Calculated properties

r²SCAN gives Ir5LiAl4 (P4/mmm, tetragonal) (on the lattice of Ir5ZnAl4) a density of states within about 0.2 eV of the Fermi level of 0.243 states/eV per atom. AM05 gives Cd4Pd2GaAl (P-6m2, hexagonal) (on the lattice of Mg4Pd2GaAl) a density of states within about 0.2 eV of the Fermi level of 0.224 states/eV per atom. HSE12 predicts that Pb5CdS6 (P-3m1) has a calculated band gap of 1.15 eV. r²SCAN predicts that CdBe4Te5 (I-4m2, tetragonal) has a hole mass (harmonic mean over directions) of 0.343 m_e.